Computed values

[GGA-PBE] CsKSnCl6 in F-43m, #216 (remark: doubtful: it includes the strain energy of another functional's geometry): ΔH_mix relative to Cs2SnCl6 (Fm-3m) and K2SnCl6 (Fm-3m) = 4.710 meV/atom